Computed values

Within DFT (LDA), a (311)-oriented surface of L12 MnPt3 (space group #221) (3.5 Å film) is found to have a net magnetic moment of 1.10 μB per atom.
A (10-10)-oriented surface of Pb4S2SeTe (space group #166) (6.2 Å film) was studied in r²SCAN+rVV10, where its electron affinity equals 4.16 eV.
Within PBEsol+DMFT, I6Li2Pd (space group #162) is found to have a largest lasting moment of a d shell in the paramagnet of 0.000 μB and a largest instantaneous moment of a d shell of 0.873 μB.
Within optB88-vdW, a (001)-oriented surface of Ge6Ir4La (space group #121) (8.9 Å film) is found to have a theoretical band gap of 0.00 eV.
A Cl atom occupying a C lattice site (Cl(C)) (next to 3 Hf, 1 Nb and 2 V) in C4Hf2NbV (space group #2) (1 in 16) was studied in MGGAC, where its density of states within about 0.4 eV of the Fermi level equals 0.286 states/eV per atom.
A (10-10)-oriented surface of FeSbZr (space group #186) (11.2 Å film) was studied in DFT-r2SCAN, where its mean distance to the nearest neighbour equals 2.668 Å, its distance between the film's outermost nuclei equals 10.28 Å and its shortest distance between two atoms equals 2.635 Å.
Within DFT-PBEsol, neutral interstitial N (N(i)) in C6Ta3Ti2V (space group #2) (24-atom cell) is found to have a density of states within about 0.4 eV of the Fermi level of 0.337 states/eV per atom.
Within vdW-DF-C09, a (110)-oriented surface of AuIrTi4 (space group #123) (8.6 Å film) is found to have a work function of 3.69 eV.